Computed values

| Compound | Space group | Theory | Remark | Heat of formation [eV per atom] |
|---|---|---|---|---|
| In₄Al₂As₃Sb₃ | #156 | rev-vdW-DF2 | - | -0.16 |
| InGeS₃ | #162 | HSE06+D3(BJ) | - | -0.64 |
| GaAl₄Sb₂As₃ | #160 | DFT (LDA) | doubtful: it includes the strain energy of another functional's geometry | -0.27 |
| MnHfF₆ | #225 | DFT-r2SCAN | - | -3.64 |
| Nb4Pt | C2/m | r2SCAN+SOC | doubtful: it includes the strain energy of another functional's geometry | -0.26 |
| PbGe13 | I-4m2 | DFT (LDA) | doubtful: it includes the strain energy of another functional's geometry | 0.06 |
| CaFe₂I₆ | #12 | DFT-HSE06 | doubtful: it includes the strain energy of another functional's geometry | -1.09 |
| Hf₃S₄Te₂ | #156 | rVV10 | - | -1.37 |
| Ta₃Cu₂Al₃ | #156 | DFT-HSE06 | doubtful: it includes the strain energy of another functional's geometry | -0.02 |
| HfTiC | #31 | r2SCAN+SOC | - | -0.73 |
| TiW₂TaSi₄ | #25 | DFT-HSE06 | doubtful: it includes the strain energy of another functional's geometry | -0.22 |
| Ir₂Ga₃ | #164 | optB88-vdW | - | -0.34 |
| InB₄P₄Sb | #82 | DFT-PBEsol | - | -0.08 |
| Ca3GaO | Pm-3m | DFT-HSE06 | - | -1.39 |
| RbGaF₃ | #2 | vdW-DF2 | - | -2.79 |
| HfZrAg | #129 | optB88-vdW | - | -0.05 |
| CaPtWO₆ | #149 | DFT-HSE06 | - | -1.85 |
| NiNb₂O₆ | #12 | DFT-PBEsol | - | -2.18 |
| PdSb2 | Pnnm | optB86b-vdW | - | -0.32 |
| Ti₄AuZnC₂ | #187 | DFT-r2SCAN | - | -0.71 |
| Cs5AgBr4 | I4/mmm | DFT-r2SCAN | - | -1.66 |
| Ti₆Ru₂ZnCd₃ | #107 | DFT-PBEsol | - | -0.24 |
| CaPdTe | #216 | DFT-r2SCAN | - | -1.19 |
| Ba₄Mg₂CuAuSn₄ | #44 | DFT-HSE06 | - | -0.57 |